## otherwise H-covered Si(110), band of the Si-H stretch of SiH bonded to Ge and two Si (one mode per cell) at the reacting site after the step SiH2Cl2(g) → SiHCl2* + H* (at two bonded surface atoms (bare Ge and bare Ge)), 1.3 nm² cell
DFT (PBEsol) results
remark: not checked against measurements; the product may have lower forms; rough, from few k-points
total in-plane IR intensity per cell (both components added): 110 km/mol

## amorphous SiO2 with 4.1 OH per nm², band of the bend of OH bonded to Si (the lower in wavenumber of 2 such; one mode per cell) at the reacting site after the step O-SiHCl2* + H2O → O-SiHCl(OH)* + HCl (earlier: SiHCl3 binds at O-H and loses Cl as HCl), 1.5 nm² cell
DFT (PBEsol) results
remark: not checked against measurements; one small patch, and a learned potential made the glass; the product may have lower forms
I_IR per cell (E ⊥ surface): 4.4 km/mol